NiAs-type molybdenum mononitride (space group P6<sub>3</sub>/mmc, #194), uniaxial strain ε = -4.5% along [1-100] | DFT (PBEsol) | density of states N(E) averaged over approximately E<sub>F</sub> ± 0.2 eV: 0.501 states/eV per atom | average Fermi velocity: 6.590 10⁵ m/s
AuLa<sub>2</sub>Ge<sub>3</sub>Si<sub>3</sub> (space group Amm2, #38), at 4 GPa | SCAN | density of states N(E) averaged over approximately E<sub>F</sub> ± 0.2 eV: 0.222 states/eV per atom
Fe2Co3Cu3 (space group P4mm), +3.6% biaxial strain in the (001) plane, other dimensions held | DFT (PBE) | density of states N(E) averaged over approximately E<sub>F</sub> ± 0.2 eV: 0.850 states/eV per atom | spin polarisation in the vicinity of the Fermi level: -62.13 % | maximum spin magnetic moment on a single atom: 2.816 μ_B | avg. in-plane stress (+ = tension): 10.16 GPa
AlInTe<sub>2</sub> (space group R-3m, #166) | DFT (PBEsol) | density of states N(E) averaged over approximately E<sub>F</sub> ± 0.2 eV: 0.242 states/eV per atom | average Fermi velocity: 6.990 10⁵ m/s
Ga<sub>4</sub>O<sub>4</sub>TeSe (space group Cmmm, #65) | DFT (PBEsol) (remark: doubtful) | density of states N(E) averaged over approximately E<sub>F</sub> ± 0.2 eV: 0.238 states/eV per atom
V<sub>2</sub>Ti<sub>2</sub>Si<sub>3</sub>Ge (space group Pmm2, #25), uniaxial strain ε = +3% along [001] | DFT (PBE) | density of states N(E) averaged over approximately E<sub>F</sub> ± 0.2 eV: 0.670 states/eV per atom
zirconium monosilicide (space group Cmmm, #65) | revPBE | density of states N(E) averaged over approximately E<sub>F</sub> ± 0.2 eV: 0.472 states/eV per atom | average Fermi velocity: 4.312 10⁵ m/s
AlCoRuNb (space group P4mm, #99), biaxially strained by -2.4% in the (001) plane | r2SCAN meta-GGA | density of states N(E) averaged over approximately E<sub>F</sub> ± 0.2 eV: 0.859 states/eV per atom | average Fermi velocity: 2.740 10⁵ m/s | avg. in-plane stress (+ = tension): -6.889 GPa
WSb (space group P63/mmc), on the lattice of CrSb | RPBE | density of states N(E) averaged over approximately E<sub>F</sub> ± 0.2 eV: 1.085 states/eV per atom
PtMoSe<sub>4</sub> (space group P-6m2, #187) | SCAN | density of states N(E) averaged over approximately E<sub>F</sub> ± 0.2 eV: 0.514 states/eV per atom
WMg<sub>2</sub>B<sub>6</sub> (space group P6/mmm, #191), biaxially strained by +1% in the (0001) plane | DFT (PBEsol) | density of states N(E) averaged over approximately E<sub>F</sub> ± 0.2 eV: 0.255 states/eV per atom | avg. in-plane stress (+ = tension): 5.925 GPa
Ta2PdS6, sheet, +1.6% biaxial strain in its plane | DFT (PBE) | density of states N(E) averaged over approximately E<sub>F</sub> ± 0.2 eV: 0.143 states/eV per atom | E<sub>strained</sub> − E<sub>unstrained</sub>: 5.821 meV/atom | mean normal membrane stress (tension positive): 1.782 N/m
Ti<sub>3</sub>ZrSi<sub>3</sub>Ge (space group Pm, #6), biaxially strained by -0.75% in the (010) plane | r2SCAN meta-GGA | density of states N(E) averaged over approximately E<sub>F</sub> ± 0.2 eV: 0.257 states/eV per atom
CuAgSc<sub>2</sub> (space group P4mm, #99) | DFT-LDA | density of states N(E) averaged over approximately E<sub>F</sub> ± 0.2 eV: 1.234 states/eV per atom | average Fermi velocity: 1.673 10⁵ m/s
MoTiGe<sub>2</sub> (space group P-6m2, #187), biaxially strained by +0.8% in the (0001) plane | rSCAN | density of states N(E) averaged over approximately E<sub>F</sub> ± 0.2 eV: 0.603 states/eV per atom | average Fermi velocity: 3.742 10⁵ m/s
RbFePBr (space group Cc), +1% uniaxial strain along [001] | DFT (PBEsol) (remark: doubtful) | density of states N(E) averaged over approximately E<sub>F</sub> ± 0.2 eV: 0.646 states/eV per atom | E<sub>strained</sub> − E<sub>unstrained</sub>: 0.667 meV/atom | longitudinal stress in uniaxial tension (+) or compression (−): 0.809 GPa
hcp thallium metal, biaxially strained by -1% in the (0001) plane | DFT (PBEsol) | density of states N(E) averaged over approximately E<sub>F</sub> ± 0.2 eV: 0.410 states/eV per atom | average Fermi velocity: 11.73 10⁵ m/s | avg. in-plane stress (+ = tension): -0.646 GPa
Nb2S3Se, sheet, on the lattice of Mo2S3Se | DFT (PBEsol) | density of states N(E) averaged over approximately E<sub>F</sub> ± 0.2 eV: 0.871 states/eV per atom
TiHfN (space group Cmmm, #65), -1.5% [100] uniaxial strain, lateral dimensions fixed | r2SCAN meta-GGA | density of states N(E) averaged over approximately E<sub>F</sub> ± 0.2 eV: 0.423 states/eV per atom | E<sub>strained</sub> − E<sub>unstrained</sub>: 3.869 meV/atom | longitudinal stress in uniaxial tension (+) or compression (−): -5.976 GPa
TaCrN2 (space group P4/mmm) | optB88-vdW | density of states N(E) averaged over approximately E<sub>F</sub> ± 0.2 eV: 0.468 states/eV per atom | spin polarisation in the vicinity of the Fermi level: 4.94 % | maximum spin magnetic moment on a single atom: 2.452 μ_B
Pt3GeSi (space group Cmcm), -1% biaxial strain in the (001) plane | DFT (PBE) (remark: doubtful) | density of states N(E) averaged over approximately E<sub>F</sub> ± 0.2 eV: 0.342 states/eV per atom | E<sub>strained</sub> − E<sub>unstrained</sub>: 1.695 meV/atom
MoVS<sub>3</sub>Se (space group P3m1, #156), constrained to the TaMoS<sub>3</sub>Se lattice | DFT-LDA | density of states N(E) averaged over approximately E<sub>F</sub> ± 0.2 eV: 0.339 states/eV per atom | spin polarisation in the vicinity of the Fermi level: -34.58 % | maximum spin magnetic moment on a single atom: 0.743 μ_B
Pt<sub>3</sub>Pd<sub>3</sub>FeMn (space group Amm2, #38) | DFT (PBEsol) | density of states N(E) averaged over approximately E<sub>F</sub> ± 0.2 eV: 0.749 states/eV per atom | spin polarisation in the vicinity of the Fermi level: -0.45 % | maximum spin magnetic moment on a single atom: 3.757 μ_B
Al<sub>2</sub>TiCo (space group R3m, #160) | DFT (PBE) | density of states N(E) averaged over approximately E<sub>F</sub> ± 0.2 eV: 0.957 states/eV per atom | average Fermi velocity: 2.213 10⁵ m/s